Computed values

- rhombohedral Ni3IrTi4 (space group R-3m): HSE06 hybrid DFT density of states within about 0.2 eV of the Fermi energy 0.829 states/eV per atom
- tetragonal Ga2Ni3IrCo2 (space group P-4m2), +1.5% biaxial strain in the (001) plane: r2SCAN meta-GGA density of states within about 0.2 eV of the Fermi energy 0.604 states/eV per atom, spin polarization near E_F -51.78 %, maximum local spin moment 1.809 μ_B, strain-induced change in total energy 2.802 meV atom⁻¹, mean in-plane stress (negative in compression) 2.446 GPa
- tetragonal ZrLa2O2 (space group I4/mmm): HISS+SOC density of states within about 0.2 eV of the Fermi energy 0.587 states/eV per atom
- Cu3Al2Sn (space group Amm2), on the lattice of Cu3In2Sn: r2SCAN meta-GGA density of states within about 0.2 eV of the Fermi energy 0.359 states/eV per atom